## Bi<sub>2</sub>TcY<sub>6</sub> (P-62m)
DFT (r2SCAN) results
E<sub>f</sub>: -0.58 eV/atom

## Bi<sub>8</sub>K<sub>2</sub>Se<sub>13</sub> (C2/m)
DFT (r2SCAN) results
E<sub>f</sub>: -0.61 eV/atom

## chalcopyrite SnBeAs<sub>2</sub>
HSE06+D3 results
E<sub>f</sub>: -0.23 eV/atom

## GeSb<sub>2</sub>Te<sub>4</sub> (R3m)
r2SCAN+rVV10 results
E<sub>f</sub>: -0.10 eV/atom
experiment: GeSb2Te4 (phase not stated): formation enthalpy -92 kJ/mol